[rVV10] Sn3ZnO4 [Pm, no. 6]: bulk modulus = 27 GPa
[PBEsol] Mg2PdAu6 [C2/m, no. 12]: bulk modulus = 141 GPa
[PBEsol] Co2AgSn4 [R-3m, no. 166]: bulk modulus = 104 GPa
[PET-MAD-S 1.6+D3(BJ) (machine-learned potential)] Si3GeS8 [P1, no. 1]: bulk modulus = 18 GPa
[PBEsol] La2Rh3CuGa4 [P-4m2, no. 115]: bulk modulus = 119 GPa
[MACE-MPA-0 (machine-learned potential)] Sr4Zn2Sb3P [Cm, no. 8]: bulk modulus = 37 GPa
[r2SCAN] MoFeCo3 [P1, no. 1]: bulk modulus = 200 GPa
[r2SCAN] TiMoCoAl [F-43m, no. 216] (remark: doubtful): bulk modulus = 167 GPa
[PET-OMat-S (machine-learned potential)] ScCoPtGa [F-43m]: bulk modulus = 150 GPa
[PBEsol] CdIn4P4Se [R3m, no. 160]: bulk modulus = 63 GPa
[PET-MAD-S 1.6 (machine-learned potential)] V15W [Cmmm]: bulk modulus = 131 GPa
[EAM (force field)] Fe3PdNi6 [P21/m]: bulk modulus = 138 GPa
[PET-OMat-S (machine-learned potential)] YNbSi [I4/mmm]: bulk modulus = 102 GPa
[PET-OMAD-S (machine-learned potential)] Mg3Au4Zn [P4/mmm, no. 123]: bulk modulus = 94 GPa
[HSE06] Cu3Ta2O8 [P-1, no. 2] (remark: not the ground state): bulk modulus = 121 GPa
[PBEsol] YSc5C2 [C2/m, no. 12] (remark: doubtful: it relaxed to a cell whose proportions differ from the given one's by over 8%): bulk modulus = 73 GPa
[PET-OMat-S (machine-learned potential)] SrAgCrTe3 [P21/m, no. 11]: bulk modulus = 31 GPa
[r²SCAN+D3(BJ)] H3SeBr [R3m] (remark: doubtful: it relaxed to a cell whose proportions differ from the given one's by over 8%): bulk modulus = 18 GPa
[SevenNet-l3i5+D3(BJ) (machine-learned potential)] GdYSc2O6 [Pmn21]: bulk modulus = 165 GPa
[HSE06] Ag2GeSiTe4 [Fmm2, no. 42]: bulk modulus = 35 GPa
[r2SCAN] BeTe [F-43m, no. 216]: bulk modulus = 59 GPa; vs lab value: bulk modulus = 66.8 GPa
[PBEsol] HfNiGe2 [P4/nmm, no. 129]: bulk modulus = 139 GPa
[PET-OMat-S (machine-learned potential)] Sc6Cu4AlIn [I4/mmm, no. 139]: bulk modulus = 80 GPa
[PBEsol] Sr3Pd2Sn3 [C2/m, no. 12]: bulk modulus = 44 GPa